Simulation summary

[GGA-PBEsol] Ni2SiV [Pmc21, no. 26]: enthalpy of formation = -0.33 eV/atom
[BLYP] FeIr2Al4 [P4/mmm] (remark: doubtful: it includes the strain energy of another functional's geometry): enthalpy of formation = -0.69 eV/atom
[r²SCAN] NiRuW2 [P4/mmm, no. 123]: enthalpy of formation = 0.03 eV/atom
[MS-B86bl] PtSiTa [Pnma, no. 62]: enthalpy of formation = -0.74 eV/atom
[r²SCAN] BaISe [Immm, no. 71]: enthalpy of formation = -1.94 eV/atom
[r²SCAN] Ni5SnP [P4/mmm]: enthalpy of formation = -0.35 eV/atom
[BEEF-vdW] CdNi2 [Pnma, no. 62]: enthalpy of formation = 0.11 eV/atom
[SevenNet-0 (machine-learned potential)] Pb3Se5TeZn3 [P3m1, no. 156]: enthalpy of formation = -0.51 eV/atom
[GGA-PBEsol] Al3O14Si2TaZn3 [P321, no. 150]: enthalpy of formation = -2.48 eV/atom
[HSE] Cd4ZnSe5 [I-4]: enthalpy of formation = -0.77 eV/atom
[r²SCAN+rVV10] Br4Cl2Sn3 [P-3m1, no. 164]: enthalpy of formation = -1.03 eV/atom
[DFT-LDA] GaIn6Sr2 [P-3m1, no. 164]: enthalpy of formation = -0.41 eV/atom
[DFT-LDA] Cd3MgSe2Te2 [Cmm2, no. 35] (remark: doubtful: it includes the strain energy of another functional's geometry): enthalpy of formation = -0.48 eV/atom
[HSE] Ba2Pd2Pt2Sb3 [I-4m2, no. 119]: enthalpy of formation = -0.94 eV/atom
[DFT-LDA] Hg2Mg3Te6Zn [Cm, no. 8] (remark: doubtful: it includes the strain energy of another functional's geometry): enthalpy of formation = -0.48 eV/atom
[r²SCAN] AlMn4W [F-43m, no. 216] (remark: doubtful): enthalpy of formation = 0.08 eV/atom